Calculated properties

formula  case  functional  remark  result
reaction Cu(hfac)(cod)* → Cu(cyclo[CCH2CH2CHCHCH2CH2CH])(hfac)* + H* on Al-terminated θ-CuAl2(001) precovered with 21.9 Cu per nm²  1.83 nm² cell, cod: 1,5-cyclooctadiene, hfac: hexafluoroacetylacetonate  optB88-vdW//rev-vdW-DF2  the same calculation in rev-vdW-DF2 missed its lab check on clean surfaces' barriers; the surface itself rearranges; counts from the reactant's rearranged layer; the layer is metastable; the clean surface was searched harder than the layer; it binds differently on the clean surface  ΔETS relative to the clean surface (gas-phase reference for both) 0.59 eV
reaction of the HF2⁻ anion with Hf(OH)3–OHf(OH)3 (model compound for HfO2) that cleaves the Hf–O linkage in water  1 M etchant, 6 more waters treated explicitly, bond from the metal to the incoming group forms first  PBE0-D3(BJ)/SMD//B3LYP-D4  this method missed its lab check; the metal has fewer neighbors than in many solids, so may react far more easily than its film; the metal may hold too few waters; ωB97M-V's barriers on metals are below measured ones; forms with a further bridge, which can be much lower, were left out  Gibbs free energy barrier at 25 °C (largest rise from the reactants or any preceding minimum) 58.6 kJ mol⁻¹; log10 of the Eyring rate constant per bond (s⁻¹) at 25 °C and 1 M etchant 2.5
Hf-site Si near the a-HfO2/a-In3GaZn2O8 interface  6-coordinated site (all O) in amorphous HfO2, 6.2 Å away from interface 1  r2SCAN  one site in one model; shallow levels aren't counted  only stable charge state within the gap of amorphous In3GaZn2O8 0.00 e
CuCl(110)  ligand transfer Cl* + BBr3 → Br* + BClBr2, which hands Br to a top Cu atom (originally bonded to 3 Cl), in-plane supercell area: 1.60 nm2  HSE06-D3(BJ)//r2SCAN+rVV10  not checked against measurements; includes a rearrangement after desorption; the ligand ends on another atom; the whole slab distorted, so it may not be the real surface  desorption energy of the product molecule -0.20 eV
a-Al2O3 functionalized with OH at 7.2 groups/nm²  Hf atom (bonded to 4 O, and to 3 O of the surface) of intact adsorbed Hf(OiPr)4, 0.45 nm⁻² coverage  HSE06 ΔSCF on r2SCAN+rVV10 geometries  its lab check passed, but had no case like this; one small patch, and a learned potential made the glass; the surface is metastable, as it has a lower form; its calibration, in a metal, may not carry over; less sure for a transition metal in a compound  Hf 4f7/2 binding energy (referenced to the vacuum level of the adsorbate-free surface, calibrated to one measured line) 21.29 eV
H2 adsorbed on Si-terminated MnP-type RhSi(011) (axes b < a < c) precovered with 12.6 Si per nm²  1.58 nm² cell  r2SCAN+rVV10//rev-vdW-DF2  the same calculation in rev-vdW-DF2 missed its lab check on clean surfaces; the search may have missed a lower arrangement of the layer  adsorption energy E_ads (negative = bound) -0.06 eV; change in adsorbate binding energy from the clean surface (positive = weakened, negative = strengthened) -0.01 eV
interstitial H near the interface of HfO2/SiO2 on Si(001) (model 2)  0.6 Å into the Si from interface 4, the lower (001) face of Si against SiO2, bonded to 1 O at charge +1, bonded to 1 Hf + 1 Si at charge -1  HSE06  one site in one model; this method missed its lab check  Fermi contact coupling of 29Si at the atom carrying the most spin, charge state 0 -151.4 MHz
oxidation of the In–P bond in the InP cluster model In(OH)2(H2O)-PH2 by HO2⁻ in water  multistep oxidation in 1 M etchant with 3 extra explicit solvent waters  ωB97M-V/C-PCM//B3LYP-D4  this method missed its lab check; in ωB97M-V/SMD it lies below a neighboring minimum, so is no barrier from that side; includes the metal's uptake of water; the metal may hold too few waters  ΔG(separated reactants → transition state 2) for forming the In–O bond at 25 °C -360.3 kJ mol⁻¹